Compound & Symmetry & System & experiment & Method & Result \\
\hline
2H-copper(I) aluminate & P6₃/mmc & (112̄0) biaxial strain, ε = +2% & unstrained CuAlO2 (delafossite, R-3m): thermal conductivity 3.5 W/(m K) (298 K) & GGA-PBEsol & lowest optical phonon at the zone centre (negative if imaginary) 80.70 cm⁻¹; mean lattice thermal conductivity at 300 K 47.12 W/(m K); lattice thermal conductivity across the c axis at 300 K 41.52 W/(m K); lattice thermal conductivity along the c axis at 300 K 58.30 W/(m K); mean lattice thermal conductivity at 300 K with a single isotope of each element 47.67 W/(m K) \\
orthorhombic AgPt₃Mo₄ & Cmm2 & - & - & PET-OMat-S (machine-learned potential) & lowest optical phonon at the zone centre (negative if imaginary) 84.51 cm⁻¹ \\
FeSi2 & Fm-3m & +3.6% biaxial strain in the (001) plane, other dimensions held & - & PET-OMat-S (machine-learned potential) & lowest optical phonon at the zone centre (negative if imaginary) 248.5 cm⁻¹ \\
tetragonal NiPt₂Ta & I4̄m2 & - & - & PET-OMat-S (machine-learned potential) & lowest optical phonon at the zone centre (negative if imaginary) 117.7 cm⁻¹ \\